First-principles data

1. BaSr2CaTa2O9 [P-3m1]: HSE06 (remark: doubtful: it includes the strain energy of another functional's geometry) alloy formation enthalpy from the P-3m1 parent compounds Ba3CaTa2O9 and Sr3CaTa2O9 8.793 meV atom⁻¹